Formula, Symmetry, Theory, Heat of formation [eV per atom]
Ba3Ge4Ir4, I-43m, r²SCAN, -0.6
Eu2BrClF2, P4mm, r²SCAN, -3.4
Sc4Hf3Os5, P3m1, r²SCAN, -0.5
AgF6Rb2Sc, Fm-3m, r²SCAN, -3.2
La2Ni8Zn9, R-3m, r²SCAN, -0.2
RbLaHf2O6, P4/mmm, r²SCAN+rVV10, -3.6
BCu2LaS4, Ama2, r²SCAN, -1.1
Ge3IrNi3Sb, Pm, r²SCAN, -0.3
AsBaK, P6_3/mmc, r²SCAN+rVV10, -1.0
B2LuO6Sc, R-3, GGA-PBE, -3.0
Ba2FeO6U, Fm-3m, r²SCAN+U, -3.1
SmTe2, P4/nmm, r²SCAN+rVV10, -1.5